Simulation summary

[HSE06] wurtzite AlN in P63mc, Hf on Al's site next to Li on Al's site, charge +1, spin 1, about Cs symmetry, nucleus: Hf with 5 N at 1.99 to 2.82 Å, part of the defect, 4.43 Å from the atom with the most spin (remark: the isotropic part lacks core polarization): principal component of A(¹⁷⁷Hf) with the smallest absolute value = -0.46 MHz, hafnium-177 hyperfine interaction tensor eigenvalue with the middle absolute value = -0.61 MHz, ¹⁷⁷Hf HFC principal value Aii (greatest in magnitude) = 0.94 MHz
[HSE06] m-HfO2, O vacancy neighboring a S-for-O substitution, charge -1, spin 1/2, on the O site with 3 Hf at a mean 2.08 Å and the O site with 3 Hf at a mean 2.08 Å, about C1 symmetry, nucleus: Hf with 7 O at 2.05 to 2.24 Å, 3.38 Å from the atom with the most spin (remark: hardly checked against measurements for such a metal; this charge is never the stable one; the orbital term is left out, and may be large; the isotropic part lacks core polarization): principal component of A(¹⁷⁷Hf) with the smallest absolute value = 13.9 MHz, hafnium-177 hyperfine interaction tensor eigenvalue with the middle absolute value = 14.8 MHz, ¹⁷⁷Hf HFC principal value Aii (greatest in magnitude) = 15.8 MHz